Simulation summary

| Crystal | Space group | Functional | Fraction of antimony s states at the valence band edge [%] |
|---|---|---|---|
| monoclinic SbAsO4 | C2/c | r2SCAN+D4 | 27 |